Simulation summary

In2PbRb2O6 in C2/m by r2SCAN meta-GGA => electrons per atom (filled shells, Rb 4p) 5.9, band centre from the valence band top (filled shells, Rb 4p) -9.39 eV, electrons per atom (filled shells, Pb 6s) 1.0, band centre from the valence band top (filled shells, Pb 6s) -6.25 eV, electrons per atom (filled shells, Pb 6p) 0.9, band centre from the valence band top (filled shells, Pb 6p) -2.62 eV
Sb2O2S in P21/m by r2SCAN+rVV10 => electrons per atom (filled shells, S 3p) 4.5, band centre from the valence band top (filled shells, S 3p) -2.03 eV
In2AuPtSr in P4/nmm by r2SCAN meta-GGA => electrons per atom (filled shells, Pt 5d) 9.2, band centre from the Fermi level (filled shells, Pt 5d) -3.13 eV, electrons per atom (filled shells, Au 5d) 9.7, band centre from the Fermi level (filled shells, Au 5d) -4.77 eV, electrons per atom (filled shells, In 5s) 1.4, band centre from the Fermi level (filled shells, In 5s) -5.70 eV
C16H12N6O6 in P21/c by r2SCAN+rVV10 => electrons per atom (filled shells, C 2p) 2.4, band centre from the valence band top (filled shells, C 2p) -5.84 eV, electrons per atom (filled shells, H 1s) 0.5, band centre from the valence band top (filled shells, H 1s) -7.01 eV, electrons per atom (filled shells, O 2p) 4.8, band centre from the valence band top (filled shells, O 2p) -3.74 eV
Al3GaPt2 in Pmc21 by r2SCAN meta-GGA => electrons per atom (filled shells, Pt 5d) 9.0, band centre from the Fermi level (filled shells, Pt 5d) -4.80 eV, electrons per atom (filled shells, Ga 4s) 1.1, band centre from the Fermi level (filled shells, Ga 4s) -6.95 eV, electrons per atom (filled shells, Ga 4p) 2.1, band centre from the Fermi level (filled shells, Ga 4p) -4.49 eV
GaMg2BaSi in I4mm by r2SCAN meta-GGA => electrons per atom (filled shells, Si 3p) 4.0, band centre from the Fermi level (filled shells, Si 3p) -2.11 eV
MnBa2P2 in Ibam by r2SCAN+rVV10 => electrons per atom (filled shells, Ba 5p) 6.0, band centre from the valence band top (filled shells, Ba 5p) -13.23 eV, electrons per atom (filled shells, Mn 3d) 5.5, band centre from the valence band top (filled shells, Mn 3d) -2.55 eV, electrons per atom (filled shells, P 3p) 4.8, band centre from the valence band top (filled shells, P 3p) -1.67 eV
Cu3RhPu2 in R-3m by r2SCAN meta-GGA => electrons per atom (filled shells, Pu 6d) 2.5, band centre from the Fermi level (filled shells, Pu 6d) -2.95 eV, electrons per atom (filled shells, Pu 5f) 5.5, band centre from the Fermi level (filled shells, Pu 5f) -0.97 eV, electrons per atom (filled shells, Rh 4d) 8.3, band centre from the Fermi level (filled shells, Rh 4d) -2.83 eV
Co3Sn4 in C2/m by r2SCAN meta-GGA => electrons per atom (filled shells, Co 3d) 7.9, band centre from the Fermi level (filled shells, Co 3d) -2.10 eV, electrons per atom (filled shells, Sn 5s) 1.5, band centre from the Fermi level (filled shells, Sn 5s) -7.47 eV, electrons per atom (filled shells, Sn 5p) 2.7, band centre from the Fermi level (filled shells, Sn 5p) -3.55 eV
RuFe2Ge in Pmmm by r2SCAN meta-GGA => electrons per atom (filled shells, Fe 3d) 6.7, band centre from the Fermi level (filled shells, Fe 3d) -2.80 eV, electrons per atom (filled shells, Ru 4d) 7.5, band centre from the Fermi level (filled shells, Ru 4d) -3.02 eV, electrons per atom (filled shells, Ge 4s) 1.3, band centre from the Fermi level (filled shells, Ge 4s) -10.13 eV
CaZrAu2Ga2 in P-6m2 by r2SCAN meta-GGA => electrons per atom (filled shells, Zr 4d) 3.1, band centre from the Fermi level (filled shells, Zr 4d) -2.57 eV, electrons per atom (filled shells, Au 5d) 9.6, band centre from the Fermi level (filled shells, Au 5d) -5.25 eV, electrons per atom (filled shells, Ga 4s) 1.3, band centre from the Fermi level (filled shells, Ga 4s) -6.84 eV
Zn4Li3NaF12 in Im-3 by r2SCAN meta-GGA => electrons per atom (filled shells, Zn 3d) 10, band centre from the valence band top (filled shells, Zn 3d) -3.07 eV, electrons per atom (filled shells, F 2p) 5.8, band centre from the valence band top (filled shells, F 2p) -2.88 eV